Simulation summary

compound	space group	system	method	remark	result
cubic AcOH (110)	F-43m, #216	8.3 Å film	HSE06	-	calculated minimum vertical band gap 4.029 eV
monoclinic In2Al3P2As3 (100)	C2, #5	18.2 Å film	HISS	-	calculated band gap 2.0 eV
cubic Cs2TiF6 (110)	Fm-3m, #225	6.4 Å film	r2SCAN+D3(BJ)-ATM+SOC	-	ionisation energy 8.6 eV
hexagonal NbCo (10-10)	P6_3/mmc, #194	12.9 Å film	LDA	-	workfunction 4.6 eV
rhombohedral Pt3Ag3Te8	R-3m, #166	neutral tellurium-on-silver antisite defect (Te_Ag) (6-fold site), 28-atom cell, from the pure elements	PBEsol	doubtful	defect formation enthalpy ΔH_f 0.3 eV
orthorhombic TaNbSi (110)	Fmmm, #69	4.4 Å film	r2SCAN	-	workfunction 4.0 eV
triclinic TiGa6AlAs8	P1, #1	far pair	r2SCAN	-	shortest Ti···Ti pair distance d_min 3.863 Å
tetragonal Cd2HgSSe2 (100)	I-4m2, #119	8.5 Å film	TASK	-	ionisation energy 5.8 eV
tetragonal Ta4NbC5 (001)	I4/m, #87	6.7 Å film	HSE06	-	calculated band gap 0.0 eV
tetragonal ScTiPd2	P4/mmm, #123	neutral titanium-on-scandium antisite defect (Ti_Sc), 32-atom cell, from the pure elements	vdW-DF3-opt2	doubtful: it includes the strain energy of another functional's geometry	defect formation enthalpy ΔH_f 1.0 eV
rhombohedral CuCrS2 (11-20)	R3m, #160	5.2 Å film	PBEsol	-	average distance from each atom to its closest neighbor 2.238 Å; separation of the film's two opposite outermost atomic planes 3.694 Å; closest atom–atom distance 2.182 Å
monoclinic KEuSiS4	P2_1/m, #11	-	HSE06	doubtful: the run may have ended in a false, metastable or unconverged electronic or spin state	electronic density of states near the Fermi level (within about 0.4 eV) 0.206 states/eV per atom; near-E_F spin polarization 88.31 %